First-principles data

We ran DFT (r2SCAN) on a boron atom occupying a gallium lattice site (B_Ga) in zinc-blende GaP (F-43m, cubic) (charge-neutral) and found that its distance from B to P (the 4 nearest P) is 2.07 Å and its stretching force constant between B and P (the 4 nearest P) is 4.5 eV/Å².